First-principles data

1. In₂BaO₄ [P2₁/c], Mg-on-In substitution, reduced coordinates (0.08, 0.24, 0.19), position 4e: r2SCAN with HSE06 band edges (remark: further charges may be stable) trap level Et − Ev (2+/0) 0.53 eV, trap depth Ec − Et (2+/0) 2.18 eV, trap level Et − Ev (0/1−) 0.95 eV, trap depth Ec − Et (0/1−) 1.75 eV
2. Ca3Cu2Zn2As4 [P-3m1], As vacancy, site 2d at 1/3 2/3 0.39: r2SCAN with HSE06 band edges (remark: further charges may be stable) trap level Et − Ev (1+/0) 0.21 eV, trap depth Ec − Et (1+/0) 0.46 eV, trap level Et − Ev (0/1−) 0.40 eV, trap depth Ec − Et (0/1−) 0.27 eV
3. CeSe2Cl2 [C2/m]: HSE06 calculated Eg (monolayer) 1.56 eV
4. CuSrSbOSe₂ [P2₁/m], (100) surface plane, outermost layer Se, subsurface Sb, from the bulk band edges: r2SCAN ionisation energy 5.2 eV